DFT results

SiH-covered Si-terminated TaSi2(10-12), supercell area of 1.53 nm² / r2SCAN+rVV10//rev-vdW-DF2 (remark: not checked against measurements) / E_f per adsorbate at 0.7 nm⁻² (average, referenced to SiH4(g) and H2(g)) -0.73 eV / E_f per adsorbate at 2.0 nm⁻² (average, referenced to SiH4(g) and H2(g)) -0.81 eV / E_f per adsorbate at 3.9 nm⁻² (average, referenced to SiH4(g) and H2(g)) -0.79 eV / E_f per adsorbate at 5.9 nm⁻² (average, referenced to SiH4(g) and H2(g)) -0.66 eV / E_f per adsorbate at 9.8 nm⁻² (average, referenced to SiH4(g) and H2(g)) -0.44 eV
decomposition of chemisorbed or physisorbed RhCl2 to surface-bound RhCl and Cl on Al/Rh-terminated RhAl(110) / optB88-vdW//rev-vdW-DF2 (remark: this method puts whole depositions too far uphill) / reaction energy for separately adsorbed reactants and products 0.20 eV
alpha-alumina (R-3c), Cr at an interstitial site / r2SCAN with HSE06 band edges (remark: a lower state may be missing; less sure for a partly filled d or f shell; the host's gap may be too narrow) / transition level ε(2+/+) measured from the VBM 5.80 eV / transition level ε(2+/+) measured down from the CBM 2.31 eV / transition level ε(+/0) measured from the VBM 7.03 eV / transition level ε(+/0) measured down from the CBM 1.08 eV
formation of CH2CH2OH* and H* from CH3CH2OH* on the Ru(0001) slab with EtCp preadsorbed at a surface density of 1.9 nm⁻², supercell area of 1.59 nm² / harmonic transition-state theory on RPBE//rev-vdW-DF2 (remark: any barrier to entering the layer is left out) / log10(s_r) at 300 °C, with s_r the reactive sticking coefficient without blocking by the layer -21.2
single O dopant replacing a host atom 2.2 Å under the Ti(0001) surface, O moves off-site on relaxation / r2SCAN+rVV10 on rescaled rev-vdW-DF2 geometries (remark: the same calculation in rev-vdW-DF2 missed its lab check on pure metals; magnetic, but relaxed without spin; a whole plane shifted sideways, so it may depend on the slab's size; metastable, as a structure with a displaced host atom lies over 1 eV lower) / substitution energy of O for Ti (O referenced to gas-phase H2O minus H2, Ti to solid Ti) -1.33 eV / E_seg (vs. equivalent site 4.5 Å deep, negative when this site is preferred) 0.08 eV
ferroelectric Pca2_1 Hf0.5Zr0.5O2(001) film sandwiched between C-terminated TaC(111) electrodes under short-circuit conditions, 8 cation planes thick, ordered alloy, rock-salt TaC strained to fit the film, single domain, polarization counted from cubic fluorite, planes counted from the interface that the polarization points away from / r2SCAN+rVV10 (remark: not checked against measurements; an electrode reconstructed; an interface reacted) / N(E_F) in cation plane 7 0.0027 per eV per cation / N(E_F) in cation plane 8 0.034 per eV per cation
amorphous In-Ga-Zn oxide (In:Ga:Zn = 4:2:3), In atom (bonded to 5 O; to 6 O without the defect; 2.20 Å from the defect) at an O vacancy (charge +2; the missing O was bonded to 1 In, 2 Ga and 1 Zn; nearest metals In at 2.2 Å, Ga at 2.2 Å, Ga at 2.4 Å, Zn at 3.1 Å and Ga at 3.2 Å) / HSE06 on r2SCAN geometries (remark: such values missed their lab check, which had only other elements; a learned potential made the glass; the structure isn't a minimum in HSE06) / ¹¹⁵In quadrupolar coupling constant C_Q 248 MHz
Ni2Si(100) (δ phase, Ni termination) with F on one top-plane Ni site, F relaxes to an off-site position, axes chosen so that b < a < c / BEEF-vdW on rescaled rev-vdW-DF2 geometries (remark: the same calculation in rev-vdW-DF2 missed its lab check on pure metals; the clean slab may be magnetic) / substitution energy with F referenced to HF(g) − ½ H2(g) and Ni to ferromagnetic bulk Ni -0.74 eV
bare TiSi2(001) in the C54 phase, reaction [C2H3O2]* + Hf(NMe2)4 → NMe2* + [C2H3O2]Hf(NMe2)3* (Hf(NMe2)4 = tetrakis(dimethylamido)hafnium) at a full inhibitor layer of acetic acid (bound by AcOH → C2H3O2* + H*; 3.2 per nm²), less one molecule per cell,, surface cell area 1.57 nm² / rev-vdW-DF2//r2SCAN+rVV10 (remark: not checked against measurements; the slab has a lower form) / reaction energy from the separated reactants to the adsorbed products -1.00 eV
alpha-quartz silica, P-on-O substitution, charge 0, spin 1/2, about C1 symmetry, nucleus: O with 2 Si at 1.62 Å, 2.99 Å from the atom with the most spin / HSE / isotropic hyperfine parameter a for ¹⁷O -3.70 MHz / uniaxial hyperfine constant b of the oxygen-17 nucleus (A∥ = a + 2b) -3.40 MHz / ¹⁷O NQCC -5.11 MHz / nuclear quadrupole coupling asymmetry η 0.24 / Voronoi spin population of the atom 0.021 electrons / integrated s spin density inside the atomic PAW sphere 0.001 electrons
third transition state in the aqueous cleavage of the Ge-O bond of Ge(OH)3-OSi(OH)3 (a cluster model of SiGe's oxide) by HCl, 3 further explicit waters, etchant at 1 mol/L, its parts already together, associative path; at this point: Ge-O breaks / B3LYP-D4/C-PCM / Ge–O distance to the leaving group 2.486 angstrom / modulus of the imaginary frequency ω_i 70 cm⁻¹
diamond cubic silicon, complex of Fe at an interstitial site and H at an interstitial site, charge +1, Cs symmetry, local vibrational mode: the 2nd highest of 2, mainly a stretch of Si-H / r²SCAN / change in harmonic wavenumber upon deuteration at the defect's H site -356.3 cm⁻¹ / H/D wavenumber ratio in the harmonic approximation on deuteration of the defect 1.397
hydroxylated (-111) surface of monoclinic HfO2 with 2.3 terminal and 2.3 bridging OH groups per nm², Cl atom (in Cl3Hf; bonded to Hf, and to Hf of the surface; Cl-Hf 2.58 Å, Cl-surface Hf 2.73 Å) of the adsorbed product of the step O-H* + HfCl4 → O-HfCl3* + HCl, coverage 0.76 × 10¹⁴ cm⁻² / r2SCAN on r2SCAN+rVV10 geometries (remark: the product may have lower forms) / Cl Bader charge (ground state) -0.69 e / Bader charge of Cl with the core hole (hole charge included) 0.04 e / number of electrons gained by the adsorbate on core-hole formation from Bader analysis, which overestimates the charge transfer 0.22
amorphous indium gallium zinc oxide with an atomic ratio of In:Ga:Zn = 1:1:2, O atom (bonded to 1 In and 3 Zn; 3.44 Å from the defect) at an O vacancy (charge +2; the missing O was bonded to 1 In, 1 Ga and 2 Zn; nearest metals Zn at 2.4 Å, Zn at 2.4 Å, Ga at 2.6 Å, Zn at 3.3 Å and Ga at 3.4 Å) / LAK on r2SCAN geometries (remark: such values missed their lab check; a learned potential made the glass; includes a lasting rearrangement of the glass) / ¹⁷O quadrupole coupling constant (C_Q) -2.70 MHz
fluorinated (10-10) facet of wurtzite-phase ZnO carrying 11.9 F per square nanometre, reaction Zn* + 2 F* + iPrOH(g) → Zn vacancy + ZnF(OiPr)(g) + HF(g) at a top Zn atom (originally bonded to 4 F and 1 O), 1.34 nm² supercell / RPBE//r2SCAN+rVV10 (remark: r2SCAN+rVV10 missed its lab check on which materials etch; the surface is metastable, as it has a lower form) / total reaction energy per atom removed 1.77 eV
am-In2O3, O atom (bonded to 4 In at 2.06 to 2.26 Å), non-defective cell, melt-quench realization 2 / r2SCAN with semicore states (remark: such values missed their lab check; a learned potential made the glass) / ¹⁷O quadrupole coupling constant (C_Q) -3.41 MHz
D022 HfGa3, J ∥ [1-10] on (111), single crystal, Fuchs-Sondheimer-type diffuse surfaces with p = 0 / r2SCAN + a Boltzmann size-effect model (remark: not checked against measurements; its bulk resistivity comes from a calculation that missed its lab check) / 295 K resistivity of a 5 nm-thick film 18.5 μΩ·cm / 295 K resistivity of a 10 nm-thick film 14.9 μΩ·cm / 295 K resistivity of a 20 nm-thick film 13.0 μΩ·cm
clean Si(001) 2×1, reaction SiHCl3(g) → SiCl3* + H* (dissociative adsorption; SiCl3 goes to the Ge atom and H to the Si atom) at the two atoms of one dimer (bare Si and bare Ge), 2.36 nm² supercell / rev-vdW-DF2//r2SCAN+rVV10 (remark: r2SCAN+rVV10 missed its lab check on barriers) / E_a from the adsorbed state 0.44 eV / ΔE‡ measured from the infinitely separated reactants 0.04 eV / activation energy of the reverse reaction 1.96 eV / overall kinetic barrier (largest cumulative energy climb between any state and a later one) 0.44 eV
Sr3Rh8B6 (Fmmm), r2SCAN-optimized geometry with lattice parameters a < b < c / r2SCAN + spin-orbit coupling + Boltzmann transport with a constant mean free path (remark: the same calculation in r2SCAN missed its lab check) / effective carrier density derived from the magnitude of the averaged Hall coefficient at 295 K 1.46 ×10²² cm⁻³ / Hall mobility per nanometre of carrier mean free path (T = 295 K) 1.92 cm²/(V s)
rock salt silver fluoride (Fm-3m), after r2SCAN structural relaxation / r2SCAN + spin-orbit coupling (remark: its Fermi surface is small, so slight doping could change this greatly; it has a gap, or nearly one, in some functional, so may be no metal; the lattice has imaginary phonons at 295 K in one or more functionals) / ρ₀λ figure of merit in the constant-mean-free-path approximation 393 ×10⁻¹⁶ Ω m²
CHCHC on I-precovered Rh(111) (3.0 I/nm²), supercell area of 1.01 nm² / optB88-vdW//rev-vdW-DF2 (remark: the same calculation in rev-vdW-DF2 missed its lab check on clean surfaces) / formation energy (reference species: CH4(g), H2(g)) 3.35 eV / shift in adsorption energy vs. the clean surface (positive if weaker) 0.13 eV
H2* → 2 H* on F-precovered Mo(110) (10.7 F/nm²), supercell area of 1.12 nm² / harmonic transition-state theory on RPBE//rev-vdW-DF2 (remark: the layer has a lower arrangement that the search missed) / lg(k_rev/s⁻¹) at 300 °C, site-normalised, unit coverages 2.7 / log10(s_r) at 300 °C, with s_r the reactive sticking coefficient without blocking by the layer -4.0
pseudomorphic In0.5Ga0.5As on InP(001), mean line of the regular In atoms inside the In0.5Ga0.5As in a stack / PBEsol on HSE06 geometries (remark: one small model of the interface; the alloy is an ordered stand-in) / standard deviation of the initial-state In 3d core-level shift across atoms 0.01 eV
3C-gallium phosphide, Cu-on-Ga substitution, global-minimum configuration found for each charge state / r²SCAN (remark: not checked against measurements) / V_rel (q = -1, E_F = VBM) -5.8 Å^3 / ΔV_rel (q = -1, E_F = E_C) -2.8 Å^3 / (dE_f/dε_∥)_min over orientations, (001) biaxial strain, tension positive, q = -1, E_F = E_VBM -24 meV/% / upper bound over defect orientations of the formation energy change per unit tensile biaxial strain in the (001) plane, charge -1, Fermi level at VBM 67 meV/% / dE_f/dε for uniaxial stress ∥ [110] (ε > 0 in tension, q = -1, E_F = E_VBM, min. over orientations) -12 meV/% / max. dE_f/dε over orientations (uniaxial stress ∥ [110], tensile ε > 0, q = -1, E_F = E_VBM) 33 meV/%